Relaxed structures from a DFT study of the etch step (*O)3Si(OH) + HF(g) + HF(g) → (*O)2SiF(OH) + *OH + HF(g) (HF breaking the Si-O back bond, with a second HF as the proton's relay) on α-cristobalite SiO2(101) with 4.9 single silanols per nm²

They can include metastable forms and reference structures, such as a clean host or a free molecule. Learned potentials proposed many of the starting structures, and made any amorphous part.

A slab (F2H18O64Si32), relaxed in r2SCAN+rVV10 with the first 40 atoms held:
116
Lattice="12.8567 0 0 -2.0524 12.6918 0 0 0 25" pbc="T T F"
H 7.08 2.814 6
H 3.353 5.987 6
H -0.375 9.16 6
H 8.755 12.333 6
H 1.73 0.184 6.474
H 10.859 3.357 6.474
H 7.132 6.53 6.474
H 3.405 9.703 6.474
O 5.86 1.102 7.332
O 2.133 4.275 7.332
O 11.262 7.448 7.332
O 7.535 10.621 7.332
Si 6.589 2.542 7.355
Si 2.862 5.715 7.355
Si -0.866 8.888 7.355
Si 8.264 12.061 7.355
Si 2.254 0.295 7.843
O 9.267 0.518 7.774
Si 11.383 3.467 7.843
O 5.539 3.691 7.774
Si 7.656 6.64 7.843
O 1.812 6.864 7.774
Si 3.929 9.813 7.843
O 10.941 10.037 7.774
O 0 2.816 7.898
O 9.129 5.989 7.898
O 5.402 9.162 7.898
O 1.675 12.335 7.898
Si 5.232 0.017 8.345
O 2.383 1.84 8.29
Si 1.505 3.19 8.345
O 11.512 5.013 8.29
Si 10.634 6.363 8.345
O 7.785 8.186 8.29
Si 6.907 9.536 8.345
O 4.058 11.358 8.29
O 7.806 2.577 8.414
O 4.078 5.75 8.414
O 0.351 8.923 8.414
O 9.481 12.096 8.414
Si 9.109 1.722 8.847
Si 10.778 11.239 8.847
O 10.408 2.679 8.862
Si 5.377 4.892 8.856
O 6.68 5.847 8.863
Si 1.647 8.064 8.85
O 2.953 9.016 8.866
O -0.773 12.189 8.865
O 1.551 3.84 9.817
O 10.639 7.02 9.822
O 6.916 10.154 9.832
O 5.283 0.612 9.85
O 8.946 1.148 10.347
O 1.412 7.483 10.338
O 10.549 10.666 10.338
O 5.191 4.315 10.354
O 0.169 2.112 11.208
O 9.232 5.322 11.223
Si 4.645 0.347 11.309
Si 0.912 3.549 11.263
Si 10.016 6.735 11.279
O 5.515 8.497 11.334
Si 6.296 9.908 11.297
O 1.803 11.629 11.278
O -0.14 4.718 11.623
O 5.292 11.124 11.65
O 3.633 1.557 11.651
O 8.986 7.91 11.703
Si -1.745 10.843 11.845
Si 9.473 1.369 11.861
Si 5.693 4.503 11.885
Si 1.943 7.633 11.859
O 3.418 6.999 11.985
O -0.288 10.174 11.965
O 10.94 0.741 12.089
O 7.171 3.882 12.084
O 9.579 2.929 12.253
O 5.81 6.061 12.286
O 2.077 9.185 12.294
O -1.593 12.397 12.254
Si 12.491 1.09 12.352
O 2.082 3.573 12.378
Si 8.706 4.284 12.358
O 11.199 6.737 12.376
Si 4.927 7.41 12.398
O 7.503 9.973 12.371
Si 1.23 10.561 12.359
O 5.793 0.343 12.462
O 8.427 0.595 12.818
Si 3.391 2.708 12.767
O 4.667 3.697 12.843
Si -0.358 5.855 12.757
O 0.928 6.832 12.832
Si 8.807 9.11 12.766
O 10.09 10.077 12.837
Si 5.128 12.273 12.775
O -0.155 1.785 13.81
O 8.871 4.978 13.821
O 1.338 11.235 13.83
O 5.08 7.963 13.904
H 0.741 1.736 14.172
O 3.018 2.017 14.193
H 9.764 4.99 14.19
O -0.722 5.154 14.178
H -0.382 4.267 14.336
H 4.413 8.536 14.311
O 8.532 8.533 14.28
O 5.024 11.594 14.268
H 3.426 1.169 14.398
H 8.316 7.598 14.369
H 1.877 10.741 14.468
H 5.853 11.229 14.649
H 4.034 10.632 14.73
F 3.413 9.919 15.019
H 7.527 9.555 15.053
F 7.016 10.267 15.442
